Simulation summary

Within HSE06, Ni2RuV [P4/mmm] is found to have a θD from elastic constants of 527.3 K.
Within r2SCAN, chalcopyrite SnZnAs2 [I-42d] is found to have a wavenumber of the lowest-lying optical phonon at the Brillouin zone centre (negative if imaginary) of 65.92 cm-1, an average κL at room temperature of 17.32 W m-1 K-1, a κL perpendicular to c at room temperature of 16.85 W m-1 K-1, a c-axis κ_lat at room temperature of 18.27 W m-1 K-1 and an average κL at room temperature (isotopically pure) of 17.79 W m-1 K-1. Experiment gives SnZnAs2 (I-42d) a thermal conductivity of 15 W/(m K) (chalcopyrite, 300 K).
MgZnHgO3 [P2/m] (-1% uniaxial strain along [001]) was studied in PBEsol, where its wavenumber of the lowest-lying optical phonon at the Brillouin zone centre (negative if imaginary) equals 64.33 cm-1.
Within WC, CdAuAgMgCa [C222_1] is found to have a mean atomic volume of 22.1 Å³ per atom.
Within r2SCAN, SrCsCO3F [P-6m2] ((11-20) biaxial strain, ε∥ = +1.5%, ε⊥ = 0) (remark: without LO-TO splitting) is found to have a maximum zone-center phonon frequency (no LO-TO splitting) of 1442 cm-1.
AuFe [P4/nmm] was studied in AM05, where its calculated E_gap equals 0.00 eV.
Zn4MgTe2Se3 [P1] was studied in PBEsol, where its calculated E_gap equals 1.34 eV.
ZnMgO2 [P3m1] was studied in r²SCAN0 (remark: doubtful: it includes the strain energy of another functional's geometry), where its relative energy vs. the P4/mmm polymorph equals 12.99 meV per atom.
Pt2CuIn [Cmmm] was studied in rev-vdW-DF2, where its density of states N(E) averaged over approximately EF ± 0.2 eV equals 0.328 states/eV per atom and its average Fermi velocity equals 7.513 10⁵ m/s.
Ga2CaAs2 [R-3m] was studied in GW (G₀W₀@r²SCAN), where its calculated minimum vertical band gap equals 0.618 eV.
Within PBEsol, RhLaAs [I4_1md] is found to have a density of states N(E) averaged over approximately EF ± 0.2 eV of 0.558 states/eV per atom.
AlZr [Cmcm] (fixed ZrSi cell) was studied in PET-OMat-S (machine-learned potential), where its wavenumber of the lowest-lying optical phonon at the Brillouin zone centre (negative if imaginary) equals 139.4 cm-1.